Computed values

- orthorhombic Sb2Se2ICl (#31): r2SCAN+rVV10 density 5.24 g/cm³, energy above competing phases 10 meV/atom, cohesive energy 2.80 eV/atom
- cubic K2GeH6 (#225): r2SCAN+rVV10 density 2.21 g/cm³, cohesive energy 2.31 eV/atom
- hexagonal ordered MnSb0.5As0.5 (#187): r2SCAN meta-GGA density 6.49 g/cm³, energy above competing phases 38 meV/atom, cohesive energy 3.27 eV/atom, states at Fermi level 0.42 per eV per atom
- hexagonal Ba2PtZnGe2 (#187): r2SCAN meta-GGA density 6.96 g/cm³, energy above competing phases 80 meV/atom, cohesive energy 3.89 eV/atom, states at Fermi level 0.66 per eV per atom
- CsTaN2 (I-42d): r2SCAN+rVV10 density 6.78 g/cm³, energy above competing phases -256 meV/atom, cohesive energy 5.85 eV/atom
- cubic SrSb3 (#221): DFT (PBEsol) density 6.76 g/cm³, states at Fermi level 0.43 per eV per atom
- BaCaPb (P63/mmc): DFT (PBE) density 5.49 g/cm³, energy above competing phases 74 meV/atom, cohesive energy 2.78 eV/atom, states at Fermi level 0.12 per eV per atom
- orthorhombic MgTa2O3N2 (#63): r2SCAN meta-GGA density 7.66 g/cm³, energy above competing phases 45 meV/atom, cohesive energy 6.80 eV/atom
- LiLaTi2O6 (R3): r2SCAN+rVV10 density 4.97 g/cm³, energy above competing phases 57 meV/atom, cohesive energy 6.64 eV/atom
- SrCa2Cl6 (P-31m): r2SCAN+rVV10 density 2.43 g/cm³, energy above competing phases 32 meV/atom, cohesive energy 4.40 eV/atom
- tetragonal ordered PtIn1.5Al0.5 (#122): DFT (PBEsol) density 10.32 g/cm³, states at Fermi level 0.39 per eV per atom
- Na4AuTl (Fmmm): r2SCAN meta-GGA density 5.19 g/cm³, energy above competing phases 1 meV/atom, cohesive energy 1.85 eV/atom, states at Fermi level 0.30 per eV per atom